formula & symmetry & system & theory & remark & result \\
\hline
perovskite-type Rh3PrB (2 1 1) surface & - & - & r2SCAN & - & E$_{vac}$ − E$_{F}$ 3.70 eV \\
Sc$_{4}$O$_{4}$SeS$_{2}$ (1 0 0) & Amm2 & - & r2SCAN & - & surface energy γ 0.90 J/m² \\
KGdS$_{2}$ & R$\bar{3}$m & - & r2SCAN+rVV10 & - & shear modulus G 31 GPa; Young's modulus of elasticity 76 GPa \\
Ag2HgGeTeSe3 & Cm & - & r2SCANh & - & atomic volume 27.7 Å³ per atom \\
CaAg$_{2}$GeS$_{4}$ & P$\bar{4}$2m & - & r2SCAN & - & phononic thermal conductivity κ$_{ph}$ parallel to the crystallographic a axis at 300 K from the BTE at the r2SCAN level 0.79 W/m·K; BTE-calculated b-direction phonon thermal conductivity κ$_{ph}$ at 300 K in r2SCAN 0.79 W/m·K; κ$_{L}$,c(300 K) from DFT (r2SCAN) + phonon BTE 0.58 W/m·K; phonon mean free path at which the normalized cumulative κ$_{L}$ reaches 0.5 (BTE with r2SCAN, T = 300 K) 2.6 nm; directionally averaged lattice thermal conductivity κ$_{l}$ at 300 K for a monoisotopic composition (Peierls–Boltzmann equation, r2SCAN) 0.73 W/m·K; four-phonon contribution to the total scattering rate of heat-carrying phonons at 300 K (BTE, r2SCAN) 28.4 % \\
La$_{3}$MnFeS$_{7}$ & P6$_{3}$ & - & r2SCAN & - & net magnetic moment μ 0.00 Bohr magnetons per atom \\
Zr$_{4}$AlN$_{2}$ & P6$_{3}$/mmc & - & r2SCAN & the magnetic order is undecided & maximum local magnetic moment 0.07 μ_B; modulus of the electron spin polarization P(E$_{F}$) 30 % \\
Bi4(P2Se6)3 & P-1 & (-111) surface & r2SCAN+rVV10 & - & surface energy γ 0.31 J/m² \\
ZrTi$_{2}$Ga$_{4}$ & I4/mmm & - & r2SCAN with the coupling to phonons & - & Sommerfeld coefficient γ (r2SCAN, SOC-corrected where applicable) 14.30 mJ/(mol K²) \\
InSbTe$_{2}$ & R3m & - & Boltzmann equation in r2SCAN+rVV10 & - & coherence fraction κ$_{C}$/(κ$_{P}$ + κ$_{C}$) at 300 K from r2SCAN BTE calculations 16.61 %; mean relative phonon linewidth at 300 K (BTE, r2SCAN) 4.71 % \\
V$_{5}$Ga$_{2}$C$_{3}$ & R$\bar{3}$m & - & r2SCAN & - & root mean square Fermi velocity 3.24 10⁵ m/s; plasma energy along the a direction 4.17 eV; plasma frequency for light polarized along b 4.17 eV; plasma frequency along the c axis 1.40 eV \\
ZnAlSbTe & R3m & - & evGW0 from r2SCAN & - & lowest direct quasiparticle bandgap at the evGW₀ level 2.38 eV \\